Computed values

Mg6Pt2Ag [P-3m1] | PBEsol (remark: without LO-TO splitting) | highest-frequency Γ mode without LO–TO splitting: 317 1/cm
Pd2NbZr3 [P4/mmm] | PET-OMat-S (machine-learned potential) (remark: without LO-TO splitting) | highest-frequency Γ mode without LO–TO splitting: 203 1/cm